Calculations on the bcc Mo(110) / 4 atomic planes of fcc Ir(111) / bcc Mo(110) junction (listed from the bottom up, matched at 14:15:14 surface cells, strained by up to 1.5%, each crystal's close-packed rows turned from the last one's by 11° then 11°) with r2SCAN + Landauer transport (remark: this method missed its lab check on sharp joins of pure metals; an idealized interface) yield an AR of 1.69 fΩ m², a mean electron reflection probability of 66.4 % and a Landauer conductance per unit cross-sectional area of 0.3920 ×10¹⁵ S/m².

Calculations on an In atom (bonded to 6 O; 3.65 Å from the defect) at an O vacancy holding two H (charge 0; as two H on metals; the missing O was bonded to 1 In, 1 Ga and 2 Zn; nearest metals Zn at 1.9 Å, Ga at 1.9 Å, Zn at 2.2 Å, In at 2.8 Å and Ga at 3.4 Å) in amorphous In-Ga-Zn-O (In:Ga:Zn = 3:1:2) with LAK on r2SCAN geometries (remark: such values missed their lab check, which had only other elements; a learned potential made the glass) yield a ¹¹⁵In NMR quadrupolar coupling parameter C_Q of -288 MHz.

Calculations on a Zn atom (with a share of the trapped electrons; neighbours O at 2.00, 2.11 and 2.21 Å; nearest metal Zn at 2.50 Å; 1.53 Å from the defect) at an O vacancy (charge 0; the missing O was bonded to 1 Ga and 3 Zn; nearest metals Zn at 1.5 Å, Zn at 1.6 Å, Zn at 1.9 Å, Ga at 2.6 Å and Zn at 3.1 Å) in amorphous In-Ga-Zn oxide (In:Ga:Zn = 1:3:6) with LAK ΔSCF on r2SCAN geometries (remark: not checked against measurements; a learned potential made the glass; includes a lasting rearrangement of the glass) yield a Zn 2p binding energy relative to the average for zinc in the defect-free film of 0.30 eV.

With PBE0-D3(BJ), we obtain for gaseous [VCl4]2 (remark: a ground state's spin is unsure) a V-Cl bond length (central atom to ligand) of 2.123 Å, an intrinsic atomic orbital charge on the central V of 1.16 e, a Bader charge of the central V atom of 1.88 e and an interatomic distance between the two central atoms of 4.923 Å.

With ωB97M-V/SMD//B3LYP-D4, we obtain for the third transition state in the aqueous cleavage of the Hf-O bond of HfF3-OSi(OH)3 (a cluster model of a silicate of Hf) by HF2⁻ (3 further explicit waters, etchant at 1 mol/L, a path on which the metal first binds the new group; at this point: Hf-O breaks) a Hf(central)–O(leaving) Wiberg index of 0.10, an IAO charge on the central Hf atom of 1.90 e and an IAO-derived partial atomic charge on the O being displaced of -0.92 e.

Calculations on the gas-phase reaction IrCp(cod) → Ir(cod) + Cp (cod: 1,5-cyclooctadiene) with a collision-limit estimate on r2SCAN-D4//PBE0-D3(BJ) (remark: not checked against measurements) yield a log10 of an upper bound on the high-pressure rate constant in s⁻¹ at 200 °C of -29.1, a log10 of an upper bound on the high-pressure rate constant in s⁻¹ at 300 °C of -20.4 and a log10 of an upper bound on the high-pressure rate constant in s⁻¹ at 400 °C of -14.3.

With B2GP-PLYP-D3(BJ)//ωB97X-D3(BJ), we obtain for the gas-phase dissociative electron attachment e⁻ + ZrFCl2 → ZrFCl⁻ + Cl (remark: not checked against measurements; a ground state's spin is unsure) a thermodynamic threshold (T = 0 K) of 4.07 eV.

With TASK on r2SCAN geometries, we obtain for 3C-SiC:Ge (F-43m, [Ge] = 1.8×10²¹ cm⁻³, 3.7% of C sites) (periodic array of neutral dopants, at the undoped r2SCAN lattice, no spin-orbit coupling) (remark: not checked against measurements; the valence band edge is ill-defined) a computed mean energy of the Ge p level in the gap (above the valence band edge) of 0.36 eV, a computed bottom of the Ge p level in the gap (above the valence band edge) of -0.46 eV, a computed top of the Ge p level in the gap (above the valence band edge) of 0.85 eV, an occupancy of the Ge p level in the band gap of 100 % and a share on Ge of the Ge p level in the gap of 28 %.

Calculations on removal of one neutral hydrogen atom from gaseous SiHCl2⁻ to leave SiCl2⁻ with ωB97M-V//ωB97X-D3(BJ) (remark: not checked against measurements) yield a ΔE of dissociation at 0 K of 3.19 eV.

With r2SCAN+rVV10, we obtain for an isolated Al2O3(100) slab of 5 cation layers built from the θ phase (C2/m) (indexed on a 11.8 × 2.9 × 5.6 Å cell, bare) (remark: not checked against measurements) a mean bond length of oxygen with 3 cation neighbours on the face of lower vacuum level E_vac of 1.87 Å and an average Bader charge of O bonded to 3 cations at the surface with the lower vacuum level of -1.66 e.

With PBE0-D3(BJ), we obtain for the gas-phase reaction TaF4(OEt) → TaF4(OH) + C2H4 (remark: not checked against measurements) an enthalpy of activation at 298 K (one step) of 219.5 kJ mol⁻¹ and a Δ‡S (one step, 298 K, 1 bar) of -3 J/(mol K).

Calculations on the reaction Zn* + 2 F* + Hacac(g) → Zn vacancy + ZnF(acac)(g) + HF(g) at a top Zn atom (originally bonded to 4 F and 1 O) on fluorinated wurtzite ZnO(10-10) with 11.9 F/nm² (1.34 nm² cell) with HSE06-D3(BJ)//r2SCAN+rVV10 (remark: r2SCAN+rVV10 missed its lab check on which materials etch; the surface is metastable, as it has a lower form) yield an overall reaction energy, normalised to the number of atoms removed of 2.04 eV.